{"compound": "low-density a-InGaZnO4 model with ρ = 4.75 g·cm⁻³", "system": "Zn atom (bonded to 4 O; 2.78 Å from the defect) at an O vacancy (charge 0; the missing O was bonded to 1 Ga and 2 Zn; nearest metals Ga at 1.5 Å, Zn at 1.7 Å, Zn at 2.8 Å, In at 3.1 Å and Ga at 3.6 Å)", "method": "r2SCAN", "remark": "such values missed their lab check; a learned potential made the glass", "electric quadrupole interaction constant C_Q(⁶⁷Zn) [MHz]": 26.7, "electric-field-gradient (EFG) asymmetry η": 0.73}
{"compound": "amorphous In-Zn oxide (In:Zn = 1:3)", "system": "Zn atom (bonded to 5 O at 1.94 to 2.47 Å), defect-free, quenched sample 3", "method": "LAK on r²SCAN geometries", "remark": "such values missed their lab check; a learned potential made the glass", "electric quadrupole interaction constant C_Q(⁶⁷Zn) [MHz]": -15.7}
{"compound": "amorphous phase of In-Ga-Zn-O with 1:1:4 cation stoichiometry", "system": "Zn atom (bonded to 4 O; 3.43 Å from the defect) at an O vacancy (charge 0; the missing O was bonded to 1 In, 1 Ga and 2 Zn; nearest metals Ga at 1.6 Å, Zn at 1.7 Å, In at 2.4 Å, Zn at 2.6 Å and Zn at 3.3 Å)", "method": "LAK on r²SCAN geometries", "remark": "such values missed their lab check; a learned potential made the glass", "electric quadrupole interaction constant C_Q(⁶⁷Zn) [MHz]": -18.9}